First-principles data

crystal & system & functional & remark & initial-state O 1s core-level binding energy shift relative to the O average in the defect-free film [eV] & change in the atom's initial-state O 1s binding energy on introducing the defect [eV] \\
\hline
amorphous In-Ga-Zn oxide (In:Ga:Zn = 1:3:2) & O atom (bonded to 3 In and 1 Zn; 3.78 Å from the defect) at interstitial H (charge -1; as H on metal; nearest metals Zn at 1.8 Å, In at 1.9 Å, Ga at 2.7 Å, In at 3.2 Å and Ga at 3.2 Å) & DFT-r2SCAN & not checked against measurements; a learned potential made the glass; usually not the lowest form at this charge; without the cell's charged background, about 0.2 eV higher per unit of positive charge; with the core hole its sign may differ & -0.69 & -0.04 \\